[PET-OMAD-S (machine-learned potential)] Ge₆V₂W(001) surface (#21), 19.9 Å thin film: γ_surf = 1.39 J m⁻²
[GGA-PBEsol] B3AlP2As2 (Cm), (010) surface, 6.8 Å film: γ_surf = 1.02 J m⁻²
[PET-OMAD-S (machine-learned potential)] As₂LaRu₂(100) surface (#139), 6.3 Å thin film: γ_surf = 1.54 J m⁻²
[EAM (force field)] L11 CuNi(101̄0) surface, 5.0 Å thin film: γ_surf = 2.83 J m⁻²
[GGA-PBEsol] NaTl-type CdLi(111) surface, 11.5 Å thin film: γ_surf = 1.24 J m⁻²
[r²SCAN] Pt (Fm-3m), (110) surface, 8.4 Å film (remark: doubtful: it includes the strain energy of another functional's geometry): γ_surf = 2.14 J m⁻²; vs measured: Pt (Fm-3m): mean surface energy = 2.28 J/m² (polycrystal)
[PET-OMat-S (machine-learned potential)] AlGaN₃Sc(010) surface (#44), 8.8 Å thin film: γ_surf = 0.89 J m⁻²
[GGA-PBE] B1 PbS(110) surface, 8.5 Å thin film: γ_surf = 0.24 J m⁻²
[LAK] GeSe₂(110) surface (#122), 15.0 Å thin film (remark: doubtful: it includes the strain energy of another functional's geometry): γ_surf = 0.51 J m⁻²
[RPBE] α-quartz O₂Si(0001) surface (#152), 5.5 Å thin film (remark: doubtful: it includes the strain energy of another functional's geometry): γ_surf = 2.06 J m⁻²; vs measured: O2Si (quartz, P3121): mean surface energy = 0.78 J/m² (powder)
[GGA-PBE] beta-O₂Sb(110) surface, 10.1 Å thin film (remark: doubtful: it includes the strain energy of another functional's geometry): γ_surf = 1.09 J m⁻²
[DFT-LDA] O₄SiTi(010) surface (#65), 6.2 Å thin film: γ_surf = 1.07 J m⁻²
[r²SCAN] Ga₂MgSc₂(100) surface (#127), 7.2 Å thin film (remark: doubtful: it includes the strain energy of another functional's geometry): γ_surf = 1.56 J m⁻²
[PBE+D3(BJ)] rock-salt ClLi(110) surface (#225), 20.0 Å thin film (remark: doubtful: it includes the strain energy of another functional's geometry): γ_surf = 0.52 J m⁻²
[r2SCAN+SOC] SnSi4C3Ge2 (R3m), (11-20) surface, 3.5 Å film (remark: doubtful: it includes the strain energy of another functional's geometry): γ_surf = 0.66 J m⁻²
[PET-OMat-S (machine-learned potential)] FeLiN(112̄0) surface (#186), 5.9 Å thin film: γ_surf = 1.35 J m⁻²